Calculated properties

| Compound | Space group | System | Functional | Remark | Lattice thermal conductivity at 300 K (1e17 defects/cm³) [W/(m K)] | Lattice thermal conductivity at 300 K (1e18 defects/cm³) [W/(m K)] | Lattice thermal conductivity at 300 K (1e19 defects/cm³) [W/(m K)] | Lattice thermal conductivity at 300 K (1e20 defects/cm³) [W/(m K)] | Lattice thermal conductivity at 300 K (1e21 defects/cm³) [W/(m K)] |
|---|---|---|---|---|---|---|---|---|---|
| indium gallium zinc oxide | R3m | vanadium-on-Zn substitution, ordered structure, charge state +3, phonon-carrier scattering neglected, directionally averaged | r2SCAN + T-matrix and Boltzmann transport | this method missed its lab check on dopants that give free carriers; the defect's scattering is probably a little low; the real, disordered material conducts heat much less well | 24.7 | 24.5 | 23.0 | 17.0 | 9.17 |